Calculated properties

## Sc2ZnN (Cmcm)
DFT-r2SCAN results
charge-current spin polarization P_j (majority spin positive): 0.00 %
lowest intraband plasma frequency over all polarization directions: 1.35 eV
max. eigenvalue of the ω_p tensor: 4.28 eV
ρλ product: 21.1 10⁻¹⁶ Ω m²
minimum ρλ over the transport axes: 10.1 10⁻¹⁶ Ω m²
ρλ along the worst axis: 89.5 10⁻¹⁶ Ω m²

## Ti5Si2C3 MAX phase
DFT-r2SCAN results
B_0: 185 GPa

## Hf2AcN3(101) surface (#71)
DFT-r2SCAN results
E_surf: 1.4 J m⁻²

## Bi3NdO4Cl4 (#25)
r2SCAN+rVV10 results
phonon mean-free-path at a normalised accumulated thermal conductivity of 0.5 at 300 K (Peierls–Boltzmann equation, r²SCAN): 17.5 nm
4ph share of heat-carrying phonon scattering at T = 300 K in r2SCAN: 7.5 %